Simulation summary

When zirconium-doped rutile GeO$_2$ (P42/mnm), 4.17% Ge-site substitution, 1.5×10²¹ cm⁻³ (neutral dopants in a periodic supercell, undoped r2SCAN lattice parameters, without SOC) is calculated with TASK on r2SCAN geometries (remark: not checked against measurements), the number of free carriers per dopant in the host's bands is 0.00.

We ran TASK on r2SCAN geometries on cubic SrTiO3 (Pm-3m) with Ge on 3.7% of the Ti sites (6.2×10²⁰ cm⁻³) (periodic array of neutral dopants, at the undoped r2SCAN lattice, no spin-orbit coupling) (remark: not checked against measurements) and found that its number of free carriers per dopant in the host's bands is 0.00.

We ran DFT-r2SCAN on GaP (F-43m) with C on 1.56% of the Ga sites (3.9×10²⁰ cm⁻³) (periodic array of neutral dopants, at the undoped r2SCAN lattice, no spin-orbit coupling) (remark: not checked against measurements; one dopant per cell can't show mixed charge states) and found that its number of free carriers per dopant in the host's bands is 0.00.

When InGaZnO$_4$ in the R3m structure with 11.1% Mn occupancy of the Zn positions (dopant density 1.4×10²¹ cm⁻³) (Ga and Zn on separate crystal planes, periodically arranged neutral dopants, cell fixed to the undoped r2SCAN one, spin-orbit interaction omitted) is calculated with DFT-r2SCAN (remark: not checked against measurements; one dopant per cell can't show mixed charge states), the number of free carriers per dopant in the host's bands is 0.00.

When Hf-doped MgZnO$_2$ (Pmc2₁), 12.5% Hf_Mg, 2.6×10²¹ cm⁻³ (ordered alloy, periodic neutral dopants, undoped r2SCAN lattice parameters, site sym. m, w/o SOC) is calculated with LAK on r2SCAN geometries (remark: not checked against measurements; the host is distorted throughout the cell; one dopant per cell can't show mixed charge states), the number of free carriers per dopant in the host's bands is 0.00.

We ran HSE06 on r2SCAN geometries on F-43m AlAs containing 6.8×10²⁰ cm⁻³ of O_As defects (3.12% of As sites) (neutral dopants in a periodic supercell, lattice constants fixed at the undoped r2SCAN values, 3m site symmetry, without SOC) (remark: not checked against measurements; one dopant per cell can't show mixed charge states) and found that its number of free carriers per dopant in the host's bands is 0.00.

When Ce-substituted rutile GeO2 (P42/mnm) ([Ce] = 7.5×10²⁰ cm⁻³, 2.08% of Ge sites) (periodic array of neutral dopants, at the undoped r2SCAN lattice, site symmetry mmm, no spin-orbit coupling) is calculated with LAK on r2SCAN geometries (remark: not checked against measurements; another form is close in energy, and other methods may prefer it), the number of free carriers per dopant in the host's bands is 0.00.

We ran LAK on r2SCAN geometries on Sn-doped AlN (P63mc, 6.25% of Al sites substituted, 3.0×10²¹ cm⁻³) (neutral dopants in a periodic supercell, undoped r2SCAN lattice parameters, without SOC) (remark: not checked against measurements; one dopant per cell can't show mixed charge states) and found that its number of free carriers per dopant in the host's bands is 0.00.

We ran LAK on r2SCAN geometries on C2/m β-Ga$_2$O$_3$ with 5.56% Se-for-O substitution (3.2×10²¹ dopants per cm³) (periodic neutral doping, site next to 3 Ga atoms (1 tetrahedral), host r2SCAN lattice, without spin-orbit coupling) (remark: not checked against measurements) and found that its number of free carriers per dopant in the host's bands is 0.00.

When InAs (F-43m) with Y on 1.56% of the In sites (2.8×10²⁰ cm⁻³) (periodic array of neutral dopants, at the undoped r2SCAN+rVV10 lattice, no spin-orbit coupling) is calculated with LAK on r2SCAN geometries (remark: not checked against measurements), the number of free carriers per dopant in the host's bands is 0.00.

When Zn2SnO4 (P4122) with Ge on 12.5% of the Zn sites (3.1×10²¹ cm⁻³) (periodic array of neutral dopants, site beside 4 O, at the undoped r2SCAN lattice, site symmetry 2, no spin-orbit coupling) is calculated with DFT-r2SCAN (remark: not checked against measurements; another form is close in energy, and other methods may prefer it; one dopant per cell can't show mixed charge states), the number of free carriers per dopant in the host's bands is 0.00.